Computed values

Crystal & System & Functional & Remark & Harmonic wavenumber of the lowest mode in the band [1/cm] & Harmonic frequency ω of the band's highest-frequency mode [1/cm] & Vibrational wavenumber (harmonic, probing field normal to the surface) [1/cm] & Harmonic IR band position for light polarized parallel to the surface [1/cm] \\
\hline
Q³ α-cristobalite SiO$_{2}$(101) surface (4.9 SiOH nm⁻²) & band of the Si-O stretch of OH bonded to Si (mixed with the motion of the slab's own bonds; 4 modes per cell) at the reacting site after the step O-H* + SiMe3Cl → O-SiMe2Cl* + CH4, cell area 1.6 nm² & r²SCAN+rVV10 & such values missed their lab check in r2SCAN+rVV10; the product may have lower forms & 951 & 979 & 976 & 969 \\